DFT results

At the DFT-r2SCAN level, As1 F1 Mn2 (space group P4/mmm, #123) shows an enthalpy of formation of -1.16 eV per atom.

At the DFT-r2SCAN level, Li1 Nb1 S4 Sr1 (space group I$\bar{4}$, #82) shows an enthalpy of formation of -1.54 eV per atom.